Crystal & Symmetry & Method & Shear modulus G [GPa] & E [GPa] & Poisson coefficient & Mass density [g/cm^3] & Bulk modulus −V(∂P/∂V) [GPa] & Universal elastic anisotropy (A_U) \\
\hline
CuFe2InSe4 & I-42m & DFT (r2SCAN) & 20.4 & 55.1 & 0.35 & 5.36 & 61.1 & 1.4 \\